Task: estimate the HSE06@PBE result for a sheet of ZrSn2S6 (+0.5% biaxial strain in its plane).
Answer: conduction band minimum below the vacuum level 5.42 eV

Q: What does DFT (PBEsol) give for a sheet of PtSnSe₄?
A: The conduction band minimum below the vacuum level is 4.64 eV.

Task: estimate the WC result for a sheet of hafnia (strained +1.2% along both in-plane axes).
Answer: conduction band minimum below the vacuum level 3.26 eV

Task: estimate the HSE06@PBE result for a sheet of MoW₃S₇Te (strained +1.2% along both in-plane axes) (remark: doubtful).
Answer: conduction band minimum below the vacuum level 3.53 eV

Task: estimate the HSE06@PBE result for a sheet of Ga2TeSe (+2% uniaxial strain in its plane, at right angles to a shortest lattice vector) (remark: doubtful).
Answer: conduction band minimum below the vacuum level 4.07 eV

Q: What does DFT (PBEsol) give for a sheet of SbInSe₂Te (strained +2% along both in-plane axes)?
A: The conduction band minimum below the vacuum level is 5.18 eV.

Task: estimate the HSE06@PBE result for a sheet of germanium(IV) sulfide (uniaxially strained in-plane by +1.5%, normal to a shortest lattice vector).
Answer: conduction band minimum below the vacuum level 3.88 eV

Task: estimate the DFT (PBEsol) result for a sheet of CrTiCl₆.
Answer: conduction band minimum below the vacuum level 5.06 eV

Task: estimate the DFT (PBEsol) result for a sheet of zirconium nitride bromide (strained -1% along both in-plane axes).
Answer: conduction band minimum below the vacuum level 4.57 eV

Task: estimate the DFT-LDA result for a sheet of antimony(III) telluride.
Answer: conduction band minimum below the vacuum level 4.43 eV

Task: estimate the DFT (PBEsol) result for a sheet of tungsten disulphide (strained -1% along both in-plane axes).
Answer: conduction band minimum below the vacuum level 3.74 eV

Task: estimate the LAK result for a sheet of lead(II) selenide (strained -2% along both in-plane axes).
Answer: conduction band minimum below the vacuum level 2.46 eV